Calculated properties

ScCu₂AlGa₂ (Cccm) was studied in DFT-PBEsol (remark: doubtful: the cell and its end members may not have kept one structure), where its alloy formation enthalpy from the P6/mmm parent compounds ScCu₂Al₃ and ScCu₂Ga₃ equals -13.64 meV per atom.
Within mBEEF, Sc2Cu4AlGa5 (Cmmm) (remark: doubtful: it includes the strain energy of another functional's geometry) is found to have an alloy formation enthalpy from the P6/mmm parent compounds ScCu₂Al₃ and ScCu₂Ga₃ of -8.012 meV per atom.